DFT results

RPBE gives an isolated Al adatom on cubic L1_2 Al$_3$Li(110) with mixed Al/Li termination (surface atoms displaced to the lowest-energy structure found in the as-cut cell) (remark: the same calculation in r2SCAN missed its lab check on pure metals' adatoms; its lowest form is Al on Li's site plus Li adatom; this form of the face wouldn't be stable in equilibrium) an E$_{m∥}$, migration barrier in the [001] direction of 0.14 eV, an activation energy for diffusion along [001] (formation + migration), stoichiometric crystal at 300 °C of 0.55 eV, a migration barrier along [001] relative to the lowest metastable state on the path of 0.07 eV, a saddle-point energy for hopping along [001], referenced to the unreconstructed defect of 0.04 eV, a migration barrier perpendicular to [001] of 0.44 eV and an effective diffusion barrier across [001], formation energy plus migration barrier, stoichiometric crystal at 300 °C of 0.85 eV.